First-principles data

CuAu-ordered copper aluminum selenide (P-4m2, #115), Ni atom occupying a Cu lattice site, 1/8 substitution | HSE06+D3(BJ) | theoretical gap between the highest occupied and lowest unoccupied levels 2.004 eV | net spin magnetization integrated over the cell 1 Bohr magnetons | largest atomic spin magnetic moment 0.886 Bohr magnetons
nickel diantimonide (NiSb$_{2}$) (Pa-3, #205) | r²SCAN | formation enthalpy -0.15 eV/atom [experimental value: NiSb2 (ε, Pnnm): formation enthalpy = -74.1 kJ/mol]
CuNpPO (P4/nmm, #129), (100) surface plane, 3.7 Å slab | SevenNet-0 (machine-learned potential) | surface formation energy 1.08 J/m2
MoW$_{4}$Nb (C2/m, #12), (100) surface plane, 15.5 Å slab | r2SCAN+SOC | surface formation energy 3.67 J/m2
AlV$_{4}$MgC$_{2}$ (P-6m2, #187), (11-20) surface plane, 7.3 Å slab | GGA-PBEsol | vacuum work function 3.68 eV
Ga$_{9}$Sr$_{5}$ (C2/m, #12), neutral Sr vacancy (18-fold site), 42-atom cell, Sr-rich growth conditions | MACE-MPA-0 (machine-learned potential) | ΔE$_{f}$ 1.00 eV
alpha-strontium metasilicate, Lu atom occupying a Sr lattice site (site 2 of 2), 1/6 substitution | r²SCAN | a 12.29 Å | lattice parameter b 7.025 Å | c-axis lattice parameter 10.83 Å | average nearest-neighbor distance at the 8-coordinate dopant site 2.446 Å | change in average atomic volume -2.792 %
InNH$_{5}$OF$_{4}$ (P-1, #2), neutral F vacancy (site 4 of 4), cell size N$_{atoms}$ = 24 | LMBJ | theoretical widest band gap in the vicinity of the Fermi level 4.021 eV | theoretical gap between the highest occupied and lowest unoccupied levels 3.029 eV
In4Ga3As6Sb (R3m), neutral Sb-on-In antisite (site 4 of 4), 42-atom cell | HSE | theoretical gap between the highest occupied and lowest unoccupied levels 0.000 eV | net spin magnetization integrated over the cell 0.000 Bohr magnetons | largest atomic spin magnetic moment 0.000 Bohr magnetons
Nb6SnGeC2 (Amm2) | vdW-DF (remark: doubtful: it includes the strain energy of another functional's geometry) | formation enthalpy -0.39 eV/atom
Zr$_{3}$Hf$_{3}$C$_{2}$N$_{4}$ (P3m1, #156), P atom occupying a C lattice site (next to 6 Zr), 1/6 substitution | rMS-RPBEl | N(E) within ~0.4 eV of E$_{F}$ 0.268 states/eV per atom
Ca2Mn2P2N (C2/m), (010) surface, 3.7 Å film | HSE | N(E) within ~0.2 eV of E$_{F}$ 0.138 states/eV per atom
CuCoO$_{3}$ (R-3, #148), Rh atom occupying a Co lattice site, 1/8 substitution | GGA-PBEsol (remark: doubtful: the cells may be in different spin or electronic states, so their differences needn't come from the stated change) | net spin magnetization integrated over the cell 0.175 Bohr magnetons
Al$_{2}$NiPtCo$_{4}$ (C2/m, #12), Zn atom occupying an Al lattice site, 1/8 substitution | MACE-MPA-0 (machine-learned potential) | substitution energy E$_{sub}$ 1.11 eV
zinc telluride (ZnTe) (P6$_{4}$22, #181) | rVV10 | theoretical widest band gap in the vicinity of the Fermi level 0.290 eV | theoretical gap between the highest occupied and lowest unoccupied levels 0.290 eV [experimental value: ZnTe (zincblende, F-43m): band gap = 2.3 eV]
MgBaO$_{2}$ (Pnma, #62), (001) surface plane, 12.0 Å slab | MACE-MPA-0 (machine-learned potential) | surface formation energy 0.88 J/m2
Au$_{4}$RuSc$_{5}$ (P4/mmm, #123), Lu atom occupying a Sc lattice site (site 1 of 3), 20% Lu substitution | SOGGA | N(E) within ~0.4 eV of E$_{F}$ 0.660 states/eV per atom
Al$_{6}$N$_{4}$PSb (Cm, #8), neutral N vacancy (site 3 of 4), cell size N$_{atoms}$ = 24 | HSE12s+SOC | N(E) within ~0.4 eV of E$_{F}$ 0.100 states/eV per atom
Ti3Bi (Pm-3n) | r2SCAN-L | N(E) within ~0.4 eV of E$_{F}$ 1.499 states/eV per atom
V$_{2}$Nb$_{2}$Zr$_{3}$HfN$_{8}$ (P1, #1) | MACE-MPA-0 (machine-learned potential) | volume 11.2 Å³ per atom
NbRhSi (Pnma), neutral Si-on-Rh antisite, 24-atom cell, from the pure elements | PET-OMAD-S (machine-learned potential) | ΔE$_{f}$ 1.29 eV
Co$_{2}$La$_{6}$N (C2/m, #12) | GGA-PBEsol | volume 27.5 Å³ per atom
PtCs$_{2}$H$_{4}$ (P4$_{2}$/mnm, #136), (100) surface plane, 12.2 Å slab | vdW-DF3-opt1 | ionization energy 4.39 eV
Mg2Cd2Zn4Te5Se3 (Pm) | SOGGA (remark: doubtful: it includes the strain energy of another functional's geometry) | mixing enthalpy with respect to R3m MgCdZn$_{2}$Te$_{4}$ and R3m MgCdZn$_{2}$Se$_{4}$ 9.607 meV per atom